Computed values

Pb₅GeTe₆ (C2/m, no. 12) by DFT (PBEsol) -> elastic Debye temperature 195.6 K
Ti3VC3N (Amm2) by DFT (PBEsol) -> elastic Debye temperature 978.8 K
InGaPoSe₂ (Cc, no. 9) by r2SCAN meta-GGA -> elastic Debye temperature 159.6 K
inverse Heusler Ti₂CoGe by DFT (PBEsol) -> elastic Debye temperature 390.5 K
K₂PbF₂Cl₂ (I4/mmm, no. 139) by DFT (PBEsol) -> elastic Debye temperature 198.0 K
IrCuAl₄ (C2/m, no. 12) by HSE06 hybrid DFT -> elastic Debye temperature 417.4 K
WVC₂ (Amm2, no. 38) by DFT (PBEsol) -> elastic Debye temperature 667.5 K
ordered TiSi₀.₅Sn₀.₅ (I-4m2, no. 119) by HSE06 hybrid DFT -> elastic Debye temperature 446.2 K
Mg₂NBr (R-3m, no. 166) by DFT-LDA -> elastic Debye temperature 506.8 K
CrAu₃ (Pm-3m, no. 221) by PET-OMat-S (machine-learned potential) (remark: not the ground state) -> elastic Debye temperature 157.0 K
In₃GaAs₂Sb₂ (Pmm2, no. 25) by DFT (PBEsol) -> elastic Debye temperature 225.2 K
ordered W₀.₅Mo₀.₅Pt (P4/mmm, no. 123) by DFT (PBEsol) -> elastic Debye temperature 396.4 K
CGe₇ (Pmm2, no. 25) by PET-OMat-S (machine-learned potential) -> elastic Debye temperature 366.9 K
MgZn₂Sc₂O₆ (R3m, no. 160) by DFT (PBEsol) -> elastic Debye temperature 513.7 K
Na₂BaS₂ (I4/mmm, no. 139) by BEEF-vdW -> elastic Debye temperature 192.2 K
HgGa2Se2Te2 (C2) by DFT (PBEsol) -> elastic Debye temperature 187.4 K
AgAl (Pmmn, no. 59) by DFT (PBEsol) -> elastic Debye temperature 324.1 K
Ba₃SiO (Imma, no. 74) by r2SCAN meta-GGA -> elastic Debye temperature 193.7 K
ordered InP₀.₆As₀.₄ (Imm2, no. 44) by PET-OMAD-S (machine-learned potential) -> elastic Debye temperature 264.1 K
KCdP (P6₃/mmc, no. 194) by DFT (PBEsol) -> elastic Debye temperature 266.3 K
GaAl₂PSb₂ (P3m1, no. 156) by DFT-LDA -> elastic Debye temperature 328.9 K
SrPtCu (P-6m2, no. 187) by DFT (PBEsol) -> elastic Debye temperature 221.2 K
CaLaIn₄ (Imm2, no. 44) by HSE06 hybrid DFT -> elastic Debye temperature 223.8 K
Pt₃IrSi₂ (P-4m2, no. 115) by HSE06 hybrid DFT -> elastic Debye temperature 345.3 K
ZrTiAg (I4mm, no. 107) by rev-vdW-DF2 -> elastic Debye temperature 313.5 K
TiInSn (Cmcm, no. 63) by DFT (PBEsol) -> elastic Debye temperature 312.7 K
GePb₃C₃Sn (Amm2, no. 38) by DFT (PBEsol) -> elastic Debye temperature 232.9 K
YAuSSe (Cmm2) by DFT (PBEsol) -> elastic Debye temperature 234.1 K
NbNi (P4/mmm, no. 123) by DFT-LDA -> elastic Debye temperature 336.5 K
Sr₂CaPbTe₄ (P2/m, no. 10) by DFT (PBEsol) -> elastic Debye temperature 203.2 K
TiNiGe (P-62m, no. 189) by DFT (PBEsol) -> elastic Debye temperature 479.3 K
MgLi₂SiSe₄ (I-42m, no. 121) by DFT (PBEsol) -> elastic Debye temperature 240.7 K